First-principles data

Tl3TiCl7 (Cm); r²SCAN+rVV10; energy above hull 71 meV/atom; cohesive energy 3.44 eV/atom; density 4.79 g/cm³; formation energy with spin-orbit coupling -1.473 eV/atom
orthorhombic LaGaO3 (Pnma), missing O atom (v_O), site 8d at 0.23 0.54 0.73; HSE06 hybrid DFT (remark: further charges may be stable); transition level above valence band (+2/+1) 3.30 eV; transition level below conduction band (+2/+1) 2.12 eV; transition level above valence band (+1/0) 3.41 eV; transition level below conduction band (+1/0) 2.01 eV; transition level above valence band (0/-2) 5.18 eV; transition level below conduction band (0/-2) 0.24 eV